K<sub>2</sub>ReF<sub>8</sub> (space group Pnma, #62), (011) surface plane
functional: r2SCAN+rVV10
remark: about 1.5 eV more on a face of like energy
electron affinity χ from a semilocal functional: 3.95 eV
semilocal ionization energy: 5.73 eV

Mg2Ni2Ta2O9 (space group P-3c1), (0001) surface
functional: r2SCAN+U+rVV10
electron affinity χ from a semilocal functional: 1.85 eV
semilocal ionization energy: 5.84 eV

NdTaO4 (space group C2/c), (010) surface
functional: r2SCAN+rVV10
remark: 4f levels left out
electron affinity χ from a semilocal functional: 2.84 eV
semilocal ionization energy: 7.43 eV

wurtzite AlN (space group P63mc), (10-10) surface
functional: r2SCAN meta-GGA
electron affinity χ from a semilocal functional: 1.31 eV
semilocal ionization energy: 6.19 eV
experiment: AlN (P63mc): electron affinity = 1.9 eV, ionisation energy = 9.5 eV (air-exposed epitaxial film, unchanged after sputter and anneal, synchrotron ARUPS)

MgGaH<sub>5</sub> (space group Pnma, #62), (011) surface plane
functional: r2SCAN meta-GGA
remark: about 0.5 eV less on a face of like energy
electron affinity χ from a semilocal functional: 2.95 eV
semilocal ionization energy: 7.24 eV

TbCuTe<sub>2</sub> (space group P3m1, #156), (10-12) surface plane
functional: r2SCAN+rVV10
remark: a learned potential puts a cut that couldn't be used 0.11 J/m² lower; 4f levels left out
electron affinity χ from a semilocal functional: 4.00 eV
semilocal ionization energy: 4.74 eV

chalcopyrite BeGeAs<sub>2</sub>, (110) surface plane
functional: r2SCAN+rVV10
electron affinity χ from a semilocal functional: 4.34 eV
semilocal ionization energy: 5.15 eV

CaLaMgTaO<sub>6</sub> (space group Pc, #7), (010) surface plane
functional: r2SCAN+rVV10
electron affinity χ from a semilocal functional: 2.22 eV
semilocal ionization energy: 6.93 eV

RaSm2Mo4O16 (space group C2/c), (001) surface
functional: r2SCAN meta-GGA
remark: 4f levels left out
electron affinity χ from a semilocal functional: 2.28 eV
semilocal ionization energy: 6.24 eV

MgZnSe<sub>2</sub> (space group P-4m2, #115), (100) surface plane
functional: r2SCAN+rVV10
remark: from the mean of two faces 0.5 eV apart
electron affinity χ from a semilocal functional: 3.82 eV
semilocal ionization energy: 6.24 eV

Bi<sub>2</sub>S<sub>3</sub> (space group Pnma, #62), (100) surface plane
functional: r2SCAN+rVV10
electron affinity χ from a semilocal functional: 4.25 eV
semilocal ionization energy: 5.75 eV

GdBiS<sub>3</sub> (space group R3c, #161), (11-20) surface plane
functional: r2SCAN+rVV10
remark: a learned potential puts a cut that couldn't be used 0.19 J/m² lower
electron affinity χ from a semilocal functional: 3.65 eV
semilocal ionization energy: 5.68 eV

VO(AsO<sub>4</sub>) (space group P2<sub>1</sub>/c, #14), (010) surface plane
functional: r2SCAN meta-GGA
electron affinity χ from a semilocal functional: 5.93 eV
semilocal ionization energy: 8.57 eV

Ba<sub>2</sub>TaN<sub>3</sub> (space group C2/c, #15), (010) surface plane
functional: r2SCAN+rVV10
electron affinity χ from a semilocal functional: 0.07 eV
semilocal ionization energy: 2.37 eV

AgScTe<sub>2</sub> (space group P-42<sub>1</sub>m, #113), (001) surface plane
functional: r2SCAN+rVV10
electron affinity χ from a semilocal functional: 4.31 eV
semilocal ionization energy: 4.86 eV

Pb<sub>2</sub>WO<sub>5</sub> (space group C2/m, #12), (11-1) surface plane
functional: r2SCAN+U
electron affinity χ from a semilocal functional: 2.23 eV
semilocal ionization energy: 5.59 eV